First-principles data

Q: What does r2SCAN+rVV10 with spin–orbit coupling give for coplanar P_S–V_S defect pair in 2D 2H-WS<sub>2</sub> (free-standing monolayer) (remark: such values missed their lab check)?
A: The transition level above valence band (0/-1) is 0.46 eV, the transition level below conduction band (0/-1) is 1.25 eV and the transition level relative to the vacuum level (0/-1) is -5.26 eV.